| Compound | Space group | Case | Functional | Result |
|---|---|---|---|---|
| half-Heusler ScPtSb | F-43m | - | GGA-PBE | hole effective mass m_h* harmonically averaged over directions 0.256 m_0 |
| WMo | Imma | (001) surface, 18.0 Å film | GGA-PBE | surface energy per unit area 3.0 J m⁻² |
| Ti2AgYO6 | Pmn21, #31 | - | MACE-MPA-0 (machine-learned potential) | atomic volume 12 Å³ per atom |
| Ni3Pt(110) surface | P4/mmm, #123 | 5.6 Å film | EAM (force field) | surface energy per unit area 2.2 J m⁻² |